Calculated properties

Hg4CdAs2I4 in P21; r2SCAN+rVV10; Bader volume averaged over Hg sites 29.8 Å3; Bader volume averaged over Cd sites 21.7 Å3; Bader volume averaged over As sites 24.2 Å3; Bader volume averaged over I sites 46.7 Å3
PtAg2Ga8 in #12; r²SCAN; Bader volume averaged over Pt sites 23.3 Å3; Bader volume averaged over Ag sites 19.9 Å3; Bader volume averaged over Ga sites 16.7 Å3